AgAl₅ (100) surface (#12), 14.0 Å film by optB86b-vdW (remark: doubtful: it includes the strain energy of another functional's geometry) => surface energy σ 0.99 J/m²
rock-salt TaC (Fm-3m), (001) surface, 4.5 Å film by RPBE => surface energy σ 1.52 J/m² [experiment: TaC (phase not stated): mean surface energy 1.29 J/m² (1373 K)]
Tl (112̄0) surface (#194), 8.6 Å film by PET-MAD-S 1.6 (machine-learned potential) => surface energy σ 0.36 J/m² [experiment: Tl (phase not stated): mean surface energy 0.562 J/m² (545 K, in vacuum or argon)]
alpha-Cr (111) surface, 11.4 Å film by DFT-r2SCAN => surface energy σ 3.78 J/m² [experiment: Cr (Im-3m): mean surface energy 2.3 J/m² (at the melting point)]
Co₂NiSi₆ (112̄0) surface (#164), 3.8 Å film by DFT-PBE => surface energy σ 1.50 J/m²
In₃P₂As (100) surface (#119), 8.5 Å film by DFT-PBE => surface energy σ 0.52 J/m²
marcasite FeTe₂ (001) surface, 9.6 Å film by DFT-PBEsol => surface energy σ 1.11 J/m²
IrPtSi₂ (010) surface (#26), 18.1 Å film by DFT (LDA) (remark: doubtful: it includes the strain energy of another functional's geometry) => surface energy σ 2.70 J/m²
TaMo₂ (100) surface (#69), 9.5 Å film by DFT-PBEsol => surface energy σ 3.66 J/m²
CoPtGeSi (100) surface (#4), 9.6 Å film by DFT-r2SCAN (remark: doubtful: it includes the strain energy of another functional's geometry) => surface energy σ 0.78 J/m²
HfTaB₂ (110) surface (#123), 4.7 Å film by DFT-r2SCAN => surface energy σ 2.28 J/m²
fcc Cu (110) surface, 8.9 Å film by SevenNet-0 (machine-learned potential) => surface energy σ 1.57 J/m² [experiment: Cu (Fm-3m): mean surface energy 1.67 J/m² (solid-vapour, used for boundary data at 1065 C)]